formula; system; functional; remark; ε(+6/+5) − E_VBM, a-In2O3 [eV]
V_O + S near the interface of a-HfO2 on a-In2O3; 5.4 angstroms inside the HfO2 (amorphous) from interface 1; r2SCAN; "one site in one model; one charge is only metastable; the defect moves or rebonds away from this site; a nearby site is lower; a lower state of another sort isn't counted; includes a wider rearrangement of the stack; an unsure charge correction; its depth differs with its charge; the same calculation in HSE06 missed its lab check"; 3.26